At the LDA level, CsKSb3 (Fmmm) shows a theoretical E_LUMO − E_HOMO of 0.000 eV. At the AK13 level, MnCaF6 (P312) shows a largest local spin magnetic moment μ_spin of 2.869 Bohr magnetons. At the r2SCAN level, a (100)-oriented PtCaBa surface (P4/nmm) (7.1-Å-thick slab) shows a workfunction of 2.57 eV. According to PBEsol, a (010) film of CdNiF4 (about 10 Å thick ({110} on the underlying tetragonal axes), with Br for the outermost F) has a magnetic moment per atom of 0.32 μ_B/atom. According to PBEsol, a (11-20) film of GdPtP (about 10 Å thick, with La for the outermost Gd) has a magnetic moment per atom of 1.40 μ_B/atom. At the r2SCAN level, a (100)-oriented Ti2HfC surface (Cmmm) (4.6-Å-thick slab) shows a workfunction of 3.99 eV. According to r2SCAN, a P_Si center (site 1 of 6) in Si3C2Ge (P1) (1/12 substitution) has a lattice parameter along the a axis of 3.321 Å, a b-axis length of 5.850 Å, a c-axis length of 8.809 Å, a ⟨d_NN⟩ (dopant site, 3-fold coordination) of 1.876 Å and a lattice volume change on a per-atom basis of -0.109 %. According to r2SCAN, a neutral Mo_W center in Mo2WNb (P4/mmm) (supercell size: 32 atoms) has a DOS within ~0.4 eV of E_F of 0.476 states/eV per atom. According to HSE06, a (010)-oriented CsHS2O7 surface (P-1) (7.6-Å-thick slab) has a theoretical direct band gap of 7.166 eV. At the r2SCAN level, a (10-10)-oriented Nb3CN2 surface (P-62m) (13.3-Å-thick slab) shows a DOS within ~0.2 eV of E_F of 0.524 states/eV per atom. At the PBEsol level, SnGe2N4 (Fd-3m) shows an electron band mass of 0.15 m_0. According to PBEsol, Fe17Th2H3 (R-3m) has a DOS within ~0.4 eV of E_F of 1.150 states/eV per atom, a spin polarisation near the Fermi level of -6.60 % and a largest local spin magnetic moment μ_spin of 2.382 Bohr magnetons. According to r2SCAN, Bi8O8TeS3 (C2/m) has a cell volume per atom of 18.6 Å3/atom. According to r2SCAN, the (110) surface of VTiSi4 (F222) (6.0 Å film) has a theoretical band gap E_g of 0.00 eV. According to r2SCAN+rVV10, a Co_Sn center in ilmenite zinc metastannate (1/8 substitution) has a total spin moment per cell of 5 Bohr magnetons and a largest local spin magnetic moment μ_spin of 3.156 Bohr magnetons. According to r2SCAN+rVV10, WFe2Ni (I-4m2) has a magnetic moment per atom of 0.83 μ_B/atom.